{"formula": "rutile (titanium dioxide)", "case": "palladium on the titanium site (Pd_{Ti})", "xc": "DD-RSH-CAM", "remark": "less sure for a partly filled d or f shell; a lower state may be missing", "(2-/4-) transition level above the valence band [eV]": 3.60, "(2-/4-) transition level below the conduction band [eV]": 0.48}
{"formula": "α-quartz SiO2", "sg": "P3221", "case": "Mg on Si's site next to Sn on Si's site, net spin 2 μB at charge +2 and 1 μB at charge +1, in a metastable form at charge +1", "xc": "DD-r2SCAN", "remark": "it has rearranged away from the named sites; the same atoms are lower as another defect", "(2+/+) double donor level above the valence band [eV]": 2.17, "(2+/+) double donor level below the conduction band [eV]": 8.41}
{"formula": "baddeleyite (zirconia)", "case": "tantalum interstitial defect (Ta_{i})", "xc": "hybrid DFT (HSE06)", "remark": "a lower state may be missing; spin-orbit coupling matters here, and is left out; less sure for a partly filled d or f shell; a charge may not be stable; the host's gap may be too narrow; this method missed its lab check", "(4+/3+) transition level above the valence band [eV]": 3.24, "(4+/3+) transition level below the conduction band [eV]": 2.03, "(3+/2+) triple donor level above the valence band [eV]": 3.27, "(3+/2+) triple donor level below the conduction band [eV]": 1.99}
{"formula": "zinc-blende SiGe", "sg": "F-43m, No. 216", "case": "vacancy–gallium defect pair (V_{Si}–Ga_{Si}), ordered-alloy cell, N↑ − N↓ equivalent to 1 μB with defect charge 0 and 0 μB with defect charge -1", "xc": "DFT (r2SCAN)", "remark": "the same atoms are lower as another defect; the spin is unsure; may be a broken-symmetry spin state; this method missed its lab check", "acceptor ionization energy (0/-) [eV]": 0.16, "(0/-) acceptor level below the conduction band [eV]": 0.62}
{"formula": "sinoite (disilicon dinitride oxide)", "case": "nickel interstitial defect (Ni_{i})", "xc": "G0W0@r2SCAN + r2SCAN relaxation energies", "remark": "a lower state may be missing; less sure for a partly filled d or f shell; the host's gap may be too narrow; not converged with the cell's size; not checked against measurements", "(+/0) donor level above the valence band [eV]": 4.78}
{"formula": "InAl7N8", "sg": "Cm, No. 8", "case": "molybdenum on the indium site (Mo_{In}), ordered alloy", "xc": "DD-RSH-CAM", "remark": "less sure for a partly filled d or f shell", "acceptor ionization energy (0/-) [eV]": 4.72, "(0/-) acceptor level below the conduction band [eV]": 0.50}
{"formula": "orthorhombic germanium selenide", "case": "nitrogen interstitial defect (N_{i})", "xc": "r2SCAN+rVV10 with HSE06 band edges", "remark": "a charge may not be stable; a lower state may be missing", "(-/3-) transition level above the valence band [eV]": 1.17, "(-/3-) transition level below the conduction band [eV]": 0.19}
{"formula": "β-Si3N4", "sg": "P63/m", "case": "vacancy of N next to a vacancy of Si, on the N site with 3 Si neighbours at a mean 1.73 Å, net spin 0 μB at charge -1 and 1 μB at charge -2, in a metastable form at charge -1", "xc": "hybrid DFT (HSE06)", "remark": "a lower electronic state was found; one charge is never the lowest (negative U)", "(-/2-) double acceptor level above the valence band [eV]": 0.71, "(-/2-) double acceptor level below the conduction band [eV]": 5.06}
{"formula": "rhombohedral YOF", "sg": "R-3m", "case": "interstitial N", "xc": "r2SCAN with HSE06 band edges", "remark": "a lower state may be missing; an unsure finite-size correction; the carriers may be the host's own; a charge may not be stable; the host's gap may be too narrow", "(3+/2+) triple donor level above the valence band [eV]": 0.90, "(3+/2+) triple donor level below the conduction band [eV]": 5.74}
{"formula": "4H-silicon carbide", "case": "vacancy–arsenic defect pair (V_{C}–As_{Si}), C(h) and Si(h) sites, M = 1 μB (q = +2) and 0 μB (q = +1)", "xc": "DFT (r2SCAN)", "remark": "this method missed its lab check", "(2+/+) double donor level above the valence band [eV]": 0.53, "(2+/+) double donor level below the conduction band [eV]": 2.07}
{"formula": "N-for-O substitution in amorphous In-Zn oxide with 1 In to every 2 Zn", "case": "site: O, original bond lengths: O–Zn 1.96 and 2.03 Å, O–In 2.06 and 2.46 Å", "xc": "hybrid DFT (HSE06)", "remark": "a learned potential made the glass; not checked against measurements, and a related check on crystals missed; one site in one model", "(+/-) transition level above the valence band [eV]": 1.38}
{"formula": "diamond cubic Si", "sg": "Fd-3m", "case": "Cu on Si's site, in its lowest form at each charge", "expt.": "Si (Fd-3m): defect level above the valence band = 0.24 eV (for Cu, acceptor, lowest of three levels)", "xc": "hybrid DFT (HSE06)", "remark": "the spin is unsure", "acceptor ionization energy (0/-) [eV]": 0.46, "pressure coefficient of ε(0/-1) − EV [meV/GPa]": -5, "rate of change with pressure of EC − ET for the (0/-1) level [meV/GPa]": -13}
{"formula": "hydrogen interstitial embedded in the layer of an unsupported 2H-WS2 monolayer", "xc": "r2SCAN+rVV10 + SOC", "remark": "the same atoms are lower as another defect; such values missed their lab check", "(+/0) donor level above the valence band [eV]": 1.11, "donor ionization energy (+/0) [eV]": 0.60, "ε(+1/0) − E_vac [eV]": -4.62}
{"formula": "tetragonal perovskite lead titanate", "case": "magnesium interstitial defect (Mg_{i})", "xc": "hybrid DFT (HSE06)", "remark": "a lower state may be missing; the host's gap is unsure; this method missed its lab check", "(2+/+) double donor level above the valence band [eV]": 2.66, "(2+/+) double donor level below the conduction band [eV]": 0.49}
{"formula": "zinc-blende ZnSe", "sg": "F-43m", "case": "interstitial Si", "xc": "r2SCAN with HSE06 band edges", "remark": "a lower state may be missing; a charge may not be stable; the host's gap may be too narrow", "(2+/+) double donor level above the valence band [eV]": 1.39, "(2+/+) double donor level below the conduction band [eV]": 1.03, "(+/0) donor level above the valence band [eV]": 1.44, "donor ionization energy (+/0) [eV]": 0.98, "acceptor ionization energy (0/-) [eV]": 2.37, "(0/-) acceptor level below the conduction band [eV]": 0.05}
{"formula": "Zr on W's site beside O on Se's site in free-standing monolayer 2H-WSe2", "xc": "r2SCAN+rVV10", "remark": "depends on the cell's size; such values missed their lab check", "(+/0) donor level above the valence band [eV]": -0.22, "donor ionization energy (+/0) [eV]": 1.92, "ε(+1/0) − E_vac [eV]": -5.56}
{"formula": "IGZO (InGaZnO4)", "sg": "P2/m, No. 10", "case": "zinc–silicon defect pair (Zn_{Ga}–Si_{Ga}), cations ordered, energetically most favourable configuration at each charge", "xc": "HSEsol", "remark": "not checked against measurements", "(+/0) donor level above the valence band [eV]": 0.22, "pressure coefficient of ε(+1/0) − EV [meV/GPa]": -15, "rate of change with pressure of EC − ET for the (+1/0) level [meV/GPa]": 37}
{"formula": "diamond-cubic Ge", "sg": "Fd-3m", "case": "Cu on Ge's site", "xc": "hybrid DFT (HSE06)", "remark": "an unsure finite-size correction; spin-orbit coupling matters here, and is left out; less sure for a partly filled d or f shell; a charge may not be stable; this method missed its lab check", "(2-/3-) triple acceptor level above the valence band [eV]": 0.73, "(2-/3-) triple acceptor level below the conduction band [eV]": 0.03}
{"formula": "O_i in a-In-Ga-Zn-O (In:Ga:Zn = 1:1:2)", "case": "at a site where it rests at charge 0 as a peroxide ion, with O bonded to Ga at 2.13 Å, Zn at 2.16 Å, In at 2.22 Å, and O bonded to Ga at 1.91 Å, Zn at 2.10 Å, Zn at 2.11 Å", "xc": "hybrid DFT (HSE06)", "remark": "a learned potential made the glass; not checked against measurements, and a related check on crystals missed; one site in one model; includes a lasting rearrangement of the glass", "(0/2-) transition level above the valence band [eV]": 1.51}
{"formula": "alpha-arsenic triselenide", "case": "zinc interstitial defect (Zn_{i})", "xc": "hybrid DFT (HSE06)", "remark": "a lower state may be missing; this method missed its lab check", "(2+/0) transition level above the valence band [eV]": 1.26, "(2+/0) transition level below the conduction band [eV]": 0.80}
{"formula": "Zn_Sn defect in a free-standing 1T-SnSe2 monolayer", "xc": "rev-vdW-DF2", "remark": "depends on the cell's size; the same atoms are lower as another defect; such values missed their lab check", "(+/0) donor level above the valence band [eV]": 0.54, "donor ionization energy (+/0) [eV]": 0.17, "ε(+1/0) − E_vac [eV]": -5.63}
{"formula": "N-for-O substitution in amorphous In-Zn oxide with 1 In to every 3 Zn", "case": "on a fourfold-coordinated O site with Zn (1.98, 2.03, 2.04 Å) and In (2.06 Å) neighbors in the pristine host", "xc": "DFT (r2SCAN)", "remark": "a learned potential made the glass; not checked against measurements, and a related check on crystals missed; one site in one model", "(+/-) transition level above the valence band [eV]": 0.51}
{"formula": "alpha-Al2O3", "sg": "R-3c", "case": "Zn on Al's site, in its lowest form at each charge", "xc": "hybrid DFT (HSE06)", "remark": "not checked against measurements", "acceptor ionization energy (0/-) [eV]": 1.03, "pressure coefficient of ε(0/-1) − EV [meV/GPa]": 8, "rate of change with pressure of EC − ET for the (0/-1) level [meV/GPa]": 43}
{"formula": "2H-molybdenum diselenide", "sg": "P63/mmc, No. 194", "case": "germanium on the selenium site (Ge_{Se})", "xc": "G0W0@r2SCAN + r2SCAN+rVV10 relaxation energies", "remark": "not converged with the cell's size; not checked against measurements", "(-/2-) double acceptor level above the valence band [eV]": 1.10}